Simulation summary

hydroxylated α-cristobalite SiO2(101) with 4.9 single silanols per nm², reaction O-SiH2(SiH3)* + O3 → O-SiH(SiH3)(OOOH)* (oxidant's insertion; following O-H* + Si3H8 → O-SiH2(SiH3)* + SiH4; the grafted Si is bonded to one O of the surface), 1.63 nm² surface cell
functional: transition-state theory on HSE06-D3(BJ)//r²SCAN+rVV10
remark: not checked against measurements; one determinant describes ozone poorly
log10 of the rate in s⁻¹ per unoccupied site for gas-phase reactant at 1 Torr crossing the barrier at 100 °C: 1.0
log10 of the rate in s⁻¹ per unoccupied site for gas-phase reactant at 1 Torr crossing the barrier at 200 °C: 1.2
log10 of the rate in s⁻¹ per unoccupied site for gas-phase reactant at 1 Torr crossing the barrier at 300 °C: 1.4
log10 of the rate in s⁻¹ per unoccupied site for gas-phase reactant at 1 Torr crossing the barrier at 400 °C: 1.5
log10 k (s⁻¹) for barrier crossing from the adsorbed state, 100 °C: 8.4
log10 k (s⁻¹) for barrier crossing from the adsorbed state, 200 °C: 9.2

ordered Ga0.25Al0.75P [P-43m, #215], strontium dopant on an aluminum site (Sr_Al), alloy with ordered site occupancies
functional: r²SCAN with HSE06 band edges + a polaron self-interaction correction
remark: a charge may not be stable; such peaks were too low in GaN; this method missed its lab check on levels
PL peak position for radiative electron capture by the 0 charge state: 1.25 eV

cubic Sc2O3 [Ia-3], interstitial Al, in the lowest form on its migration path
functional: DFT (PBEsol)
remark: a rival form or path lies close; not checked against measurements
Ω_rel for q = +3 with EF at the valence-band maximum: 16.0 Å3
relaxation volume in charge state +3 with the Fermi level at the conduction band minimum: 18.9 Å3

Se-doped AlP (F-43m, 7.6×10²⁰ cm⁻³, 3.12% of P sites substituted), periodically repeated neutral dopants, lattice constants fixed at the undoped r2SCAN values, no SOC
functional: LAK on r²SCAN geometries
remark: not checked against measurements
electron–dopant scattering potential (rms matrix element × cell volume) for states 1.15 Å⁻¹ apart and 0.00 eV from the band edge: 69 eV Å³

Mo3Al [Pm-3n], In on Mo's site, rich limits set by the pure elements or spontaneous vacancies, ignoring other compounds
functional: optB86b-vdW on r²SCAN geometries
remark: not checked against measurements
defect formation energy of dissolved In, Mo-rich chemical potentials, bulk In reference: 2.40 eV
defect formation energy of dissolved In, Al-rich chemical potentials, bulk In reference: 2.09 eV

zinc-blende InP [F-43m], Si on P's site, charge 0, spin 1/2, about Cs symmetry, nucleus: P with 4 In at 2.56 to 2.57 Å, 4.2 Å from the atom with the most spin, mean of 2 alike
functional: PBEsol on HSE06 geometries
remark: sensitive to the k-mesh; the isotropic part lacks core polarization; in a test radical the isotropic part was over 25% off the all-electron value
³¹P Fermi contact hyperfine constant: 15.1 MHz
anisotropic part of the ³¹P hyperfine tensor, (A∥ − a_iso)/2: 16.2 MHz

Si dangling bond back-bonded to three O atoms near the interface of SiO2 on Si0.75Ge0.25(110) strained to Si, 4.3 Å into the amorphous SiO2 from interface 2, total charge 0, reaction: Si• + H2S → Si-SH + H
functional: LC-ωPBE
remark: one path at one site in one model; the bonds that change differ from those named; only one step of a longer route, starting from an intermediate; not checked against measurements
energy of the transition state with respect to the neutral dangling bond plus free H2S: 1.09 eV
final-state energy, EFS, with the bare neutral dangling bond and H2S in the gas phase as the energy zero: 0.42 eV

GaInO4Zn [P2/m, #10], vacancy-tin pair (Va_Ga–Sn_Ga), cation-ordered cell, M = 1 μB at charge -1, M = 0 μB at charge -2
functional: HISS
remark: one charge is never the lowest (negative U); such values missed their lab check
E(q = -1, Req of q = -2) − E(q = -1, Req of q = -1): 1.17 eV
electron–phonon coupling strength (Huang–Rhys factor) in charge state -1, from the geometry of charge state -2: 41
effective vibrational quantum ħΩ at charge -1 along the generalized coordinate Q between charge states -1 and -2: 24 meV
E(q = -2, Req of q = -1) − E(q = -2, Req of q = -2): 1.44 eV
electron–phonon coupling strength (Huang–Rhys factor) in charge state -2, from the geometry of charge state -1: 43
effective vibrational quantum ħΩ at charge -2 along the generalized coordinate Q between charge states -1 and -2: 30 meV

F diffusion along the Σ11 (332)[1-10] symmetric tilt grain boundary in bcc W
functional: DFT (PBEsol)
remark: the same calculation in r2SCAN missed its lab check
substitutional fluorine energy relative to the most stable fluorine state there: 0.89 eV
energy of the F interstitial relative to the lowest-energy F configuration there: 0.00 eV

diamond cubic Si [Fd-3m, #227], selenium-antimony pair (Se_Si–Sb_Si), charge 0, spin 1/2, about C3v symmetry, nucleus: Si with 4 Si at 2.35 to 2.36 Å, 3.86 Å from the atom with the most spin, mean of 3 alike
functional: PBEsol on HSE06 geometries
remark: probably depends on the cell's size
Voronoi atomic spin population ρ: 0.010 electrons

bare Cu2O(111), surface Cu atom (bonded to 2 O, and to C and Mo of the adsorbate; 0.8 Å below the adsorbate-free surface's top heavy atom) beside intact adsorbed Mo(CO)6, coverage 0.81 per nm²
functional: HSE06 ΔSCF on r²SCAN+rVV10 geometries
remark: its lab check passed, but had no case like this; another termination may be more stable; the surface is metastable, as it has a lower form; partly dissociated, with a bond stretched by over 18%; includes a rearrangement of the slab; a bond of the surface opens; less sure for a transition metal in a compound
Cu 2p3/2 core-level shift with respect to the substrate line: 0.20 eV

2H-MoSe2 (P63/mmc) doped on the Se site to F/(F + Se) = 6.25% (2.0×10²¹ cm⁻³), bulk layered, fixed cell of the undoped crystal (r2SCAN+rVV10), periodic neutral dopants, mirror-only m site, SOC excluded
functional: TASK on r²SCAN+rVV10 geometries
remark: not checked against measurements; another form is close in energy, and other methods may prefer it
calculated second-lowest majority-spin impurity band in the forbidden gap, mean energy relative to the valence band edge: 1.24 eV
calculated bottom of the second-lowest majority-spin impurity band in the gap above the valence band edge: 1.01 eV
calculated upper edge of the second-lowest majority-channel impurity band within the gap, above the valence-band edge: 1.48 eV
filling of the second-lowest majority-spin dopant-induced band in the gap: 0.0 %
localisation on F of the next-to-lowest majority-spin impurity band in the gap: 3 %
projection of the second-lowest majority-spin in-gap impurity band onto the atoms adjacent to F: 80 %